Simulation summary

Compound & Symmetry & System & Theory & Result \\
\hline
Nb3PtB4 & Pmmm & no spin & DFT-PBE & volumetric mass density 9.59 g/cm^3; atomisation energy per atom 7.16 eV atom⁻¹; N(E$_F$) 0.45 per eV per atom \\
MgPtO$_3$ & R$\bar{3}$ & - & vdW-DF-cx & volumetric mass density 8.19 g/cm^3; ΔE vs. competing phases 9 meV per atom \\
Li$_2$FeAlO$_4$ & P2/m & - & r2SCAN+U & volumetric mass density 3.88 g/cm^3; ΔE vs. competing phases 32 meV per atom \\
Mn$_2$NiHg$_2$ & I4/mmm & - & DFT-r2SCAN & volumetric mass density 11.21 g/cm^3; atomisation energy per atom 2.44 eV atom⁻¹; N(E$_F$) 0.449 per eV per atom \\